Calculated properties

HSE06 gives ZnPbTe2 (P-4m2) (remark: doubtful: the cell and its end members may not have kept one structure) an enthalpy of mixing ΔH_mix from the F-43m end members ZnTe and PbTe of 73.27 meV per atom.

TM predicts that Zn3PbTe4 (P-43m) has an enthalpy of mixing ΔH_mix from the F-43m end members ZnTe and PbTe of 89.58 meV per atom.